Simulation summary

Within SG4, CdZn2S2Te (P3m1) (remark: doubtful: the gap is so narrow that the bands may be inverted) is found to have a mean electron effective mass of 0.09 electron masses.
Gd3YSc4O12 (Pm) was studied in HSE, where its mean electron effective mass equals 1.59 electron masses.